Calculated properties

[HSE06 hybrid DFT] PtS2Se2Sn (C2): calculated largest energy gap near the Fermi level = 0.714 eV, calculated energy gap between occupied and unoccupied states = 0.714 eV